First-principles data

| Crystal | Symmetry | System | Method | Remark | Result |
|---|---|---|---|---|---|
| alpha-quartz SiO2 | P3221 | S on O's site next to interstitial H, net spin 0 μB at charge +1 and 1 μB at charge 0, in a metastable form at charge 0 | HSE06 | one charge is never the lowest (negative U); one vibration describes it poorly; from an extrapolated curve; such barriers missed their lab check, and real ones can be far lower | classical capture barrier from the configuration-coordinate curves (electron capture at charge +1) 0.02 eV; Marcus capture barrier (electron capture at charge +1) 0.15 eV |
| wurtzite BeO with Zn on 25% of the cation sites | - | stress-free, one quasi-random Be36Zn12O48 cell | LDA | not checked against measurements | static permittivity perpendicular to c (at fixed strain) 7.61; static permittivity along c (at fixed strain) 8.41; optical permittivity perpendicular to c 3.43; optical permittivity along c 3.51 |
| β-Si₃N₄(0001) covered with NH₂ (6.0 nm⁻²) and NH (6.0 nm⁻²) | - | band of the Si-N stretch of NH bonded to Hf and Si (one mode per cell) at the reacting site before the step N-Hf(NH2)(NEtMe)2* + NH3 → N-Hf(NH2)2(NEtMe)* + HNEtMe (earlier: Hf(NEtMe)4 binds at N-H and loses NEtMe as HNEtMe, then NH3 replaces the grafted group's NEtMe with NH2, releasing HNEtMe), 1.5 nm² surface cell | r2SCAN+rVV10 | not checked against measurements | infrared intensity (per cell, field normal to the surface) 35 km/mol |
| amorphous InGaZnO_x (In/Ga/Zn molar ratio 1/2/1) | - | O atom (bonded to 2 In and 1 Ga; 3.31 Å from the defect) at interstitial H (charge +1; as a hydroxyl; nearest metals In at 2.6 Å, Zn at 2.7 Å, In at 2.8 Å, Zn at 2.9 Å and In at 3.0 Å) | r2SCAN | not checked against measurements; a learned potential made the glass; without the cell's charged background, about 0.2 eV higher per unit of positive charge; with the core hole its sign may differ | initial-state O 1s binding-energy shift (relative to its element's mean in the defect-free film) 0.00 eV; initial-state O 1s binding-energy shift (relative to the same atom without the defect) 0.04 eV |